First-principles data

| crystal | case | functional | remark | result |
|---|---|---|---|---|
| amorphous indium gallium zinc oxide with an atomic ratio of In:Ga:Zn = 4:1:1 | O atom (bonded to 1 In, 1 Ga and 1 Zn; to 1 In, 1 Ga and 2 Zn without the defect; 3.19 Å from the defect) at an O vacancy (charge +2; the missing O was bonded to 2 In and 1 Ga; nearest metals Ga at 2.2 Å, In at 2.3 Å, In at 2.4 Å, Zn at 3.0 Å and In at 3.0 Å) | LAK on r²SCAN geometries | such values missed their lab check; a learned potential made the glass; includes a lasting rearrangement of the glass | ¹⁷O quadrupolar coupling constant C_Q 4.25 MHz |
| reaction HCOOH* → HCO* + OH* on Ru(0001) precovered with 2.9 tmm per nm² | 1.02 nm² cell, tmm: trimethylenemethane | optB88-vdW//rev-vdW-DF2 | the same calculation in rev-vdW-DF2 missed its lab check on clean surfaces' barriers; an adsorbed state may be short-lived | activation energy of the reverse reaction from the separately adsorbed products 0.46 eV |
| ZrI₂* + H* ⟶ ZrI* + HI* on the Al-terminated (110) slab of ZrAl₃ in the D0₂₃ structure | - | rev-vdW-DF2 | this method missed its lab check; the path's real top is probably higher; only an estimate, as no saddle converged; the top lies below the separated reactants or products | activation barrier with respect to the separately adsorbed reactants 1.94 eV |
| H-passivated Si(110) (initially one H per top-layer Si) with HCl added at a coverage of 0.8 nm⁻² | recoil ejection of H from the surface, kick along the outward normal to the H atom, which has 1 H-Si bond to the surface and is outermost, 1.25 nm² cell at 0 K | r2SCAN | this method missed its lab check on differences between elements' cohesive energies | neutral H removal energy at frozen geometry 3.64 eV |
| shorted capacitor of tetragonal (P42/nmc) Hf0.5Zr0.5O2 (100) between RuAl(110) electrodes | 8 cation planes thick, ordered alloy, clamped to the polar phase's lattice, pseudocubic indices, fourfold axis in the plane along the polar phase's long axis, CsCl-type RuAl strained to fit the film, abrupt single-domain model | TASK on r²SCAN+rVV10 geometries | not checked against measurements | strength of the electric field in the film perpendicular to its plane 0.1 MV/cm |
| C vacancy with added H near the interface of SiO₂ on the polar faces of 4H-SiC | 3.8 Å into the 4H-SiC from interface 1, the Si face, (0001), of 4H-SiC against SiO2 | HISS | one site in one model; not checked against measurements | energy change on passivation with the atomic chemical potential set by H₂ molecules and the Fermi level at the center of the 4H-SiC bandgap (negative if energy is released) -0.50 eV |
| amorphous indium gallium zinc oxide with an atomic ratio of In:Ga:Zn = 2:3:1 | Ga atom (neighbours O at 1.88, 1.90 and 1.90 Å; H at 1.53 Å; nearest metal Ga at 3.06 Å; 1.53 Å from the defect) at interstitial H (charge -1; as H on metal; nearest metals Ga at 1.5 Å, Ga at 2.4 Å, Ga at 2.8 Å, Ga at 3.1 Å and Ga at 3.3 Å) | r2SCAN | not checked against measurements; a learned potential made the glass; usually not the lowest form at this charge; includes a lasting rearrangement of the glass; without the cell's charged background, about 0.2 eV higher per unit of positive charge; with the core hole its sign may differ | initial-state ΔBE(Ga 1s) vs. the Ga mean in the defect-free film 0.04 eV; initial-state chemical shift of the Ga 1s XPS binding energy from the same atom's defect-free value -0.50 eV |
| α-cristobalite SiO₂(101) surface with 4.9 single silanol groups per nm² | band of the Si-O stretch of OH bonded to Hf and Si (one mode per cell) at the reacting site before the step O-HfCl3* + H2Se → O-HfCl2(SeH)* + HCl (earlier: HfCl4 binds at O-H and loses Cl as HCl), 1.6 nm² cell | HSE06-D3(BJ) | - | mean bond distance of the stretching bonds 1.672 Å |
| free-standing HfO₂ slab (parent phase: monoclinic P21/c, orientation: (001), cation layers: 6) | 2×1 cell, bare, doped with 1 La for Hf and 1 F for O per 53 Å² cell, dopants in the outermost cation layer | r²SCAN+rVV10 | this method missed its lab check | segregation energy, E(La at site) − E(La at slab centre) -3.178 eV per La |
| Si₃H₈* → SiH₃SiHSiH₃* + H* on Cl-precovered, Si-terminated tetragonal MoSi₂(112) (8.1 Cl/nm²) | 1.24 nm² cell | harmonic transition-state theory on rev-vdW-DF2 | this method missed its lab check on clean surfaces' barriers; the surface itself rearranges; the layer has a lower arrangement that the search missed; the layer rearranges into a higher form than its reference, and a lower one may exist; may include a further rebuilding of the surface | log10 of the forward rate constant in s⁻¹ at 200 °C -7.5; log10 of the forward rate constant in s⁻¹ at 300 °C -4.1; log10 of the forward rate constant in s⁻¹ at 400 °C -1.7 |
| the intermediate in the aqueous cleavage of the Hf-O bond of Hf(OH)3-OHf(OH)3 (a cluster model of HfO2) by F⁻ | 4 further explicit waters, etchant at 1 mol/L, a path on which the metal first binds the new group; at this point: with the bond whole and a new group other than water on the metal | ωB97M-V/SMD//B3LYP-D4 | - | WBI of the Hf–O bond to the leaving group 0.46; central Hf atomic charge (IAO) 1.75 e; IAO partial charge of the leaving oxygen atom -0.82 e; bond order (Wiberg) of the new Hf–F linkage 0.62 |
| cyclo[CH₂CH₂CH₂CH₂CH₂CH₂](ads) → cyclo[CH₂CH₂CH₂CH₂CH₂CH](ads) + H(ads) on Si/Ti-terminated TiSi₂(131) (C54 structure, axes a < b < c) | - | harmonic transition-state theory on RPBE//rev-vdW-DF2 | - | log10 of the forward rate constant in s⁻¹ at 200 °C 1.4; log10 of the forward rate constant in s⁻¹ at 300 °C 3.3; log10 of the forward rate constant in s⁻¹ at 400 °C 4.7; 300 °C reverse rate constant per site at unit coverages, log10(k/s⁻¹) 7.1; log₁₀ of the surface reaction probability per collision from the gas phase at 300 °C -13.4 |
| amorphous indium gallium zinc oxide with an atomic ratio of In:Ga:Zn = 3:2:1 | O atom (neighbours Ga at 1.89 Å (which has 4 O), Ga at 1.93 Å (3 O), Zn at 2.02 Å (5 O), In at 2.35 Å (5 O); 2.51 Å from the defect) at an O vacancy holding one H (charge +1; as H on metal; the missing O was bonded to 2 In, 1 Ga and 1 Zn; nearest metals Ga at 1.9 Å, Zn at 2.1 Å, In at 2.3 Å, In at 2.7 Å and In at 3.2 Å) | r²SCAN ΔSCF | not checked against measurements; a learned potential made the glass; without the cell's charged background, about 0.2 eV higher per unit of positive charge | O 1s chemical shift in binding energy, referenced to the average of all O sites in the defect-free film 0.44 eV |
| Ba/Ta co-doped orthorhombic Pbcn Hf₀.₅Zr₀.₅O₂ with 6.25% Ba and 12.5% Ta on the cation sites | stress-free, one quasi-random Hf13Zr13Ta4Ba2O64 cell | r²SCAN+rVV10 | - | Ta effective coordination number 5.7; d_mean(Ta), bond length 1.991 Å; Hf effective coordination number 5.9; d_mean(Hf), bond length 2.097 Å; Zr effective coordination number 5.7; d_mean(Zr), bond length 2.092 Å |
| bare Co(0001) substrate | ordered monolayer of the alcohol C18H38O (R-OH → RO* + ½ H2, R = octadecyl), 4.76 molecules per nm², 1 per cell | r²SCAN+rVV10 on rev-vdW-DF2 geometries | this kind of calculation missed its lab check; such changes were mostly too negative | overlayer-induced change in work function ΔW -2.11 eV |
| a-In-Ga-O (cation ratio In:Ga = 1:2) | In atom (bonded to 5 O; 3.93 Å from the defect) at interstitial H (charge -1; as H on metal; nearest metals Ga at 1.6 Å, In at 1.9 Å, Ga at 2.9 Å, Ga at 3.3 Å and In at 3.6 Å) | r2SCAN | not checked against measurements; a learned potential made the glass; usually not the lowest form at this charge; without the cell's charged background, about 0.2 eV higher per unit of positive charge; with the core hole its sign may differ | initial-state ΔBE(In 1s) vs. the In mean in the defect-free film -0.02 eV; initial-state chemical shift of the In 1s XPS binding energy from the same atom's defect-free value -0.07 eV |